Simulation summary

wurtzite AlN (space group P63mc), C on N's site, neutral, 1 unpaired electron by PBEsol (remark: from a small supercell, whose images affect the defect strongly; rough, as a distortion around the defect is nearly unstable; the force constants are rough; sensitive to a small gap between the defect's levels) -> smallest eigenvalue of the on-site force-constant matrix of C 13.4 eV/Å², on-site force constant of C along the intermediate principal axis 18.1 eV/Å², C self-force constant along the stiffest principal axis 22.6 eV/Å²
BN (space group F-43m), C on B's site, charge -1, C relaxed off the site by HSE06 -> smallest eigenvalue of the on-site force-constant matrix of C 30.9 eV/Å², on-site force constant of C along the intermediate principal axis 48.7 eV/Å², C self-force constant along the stiffest principal axis 50.0 eV/Å²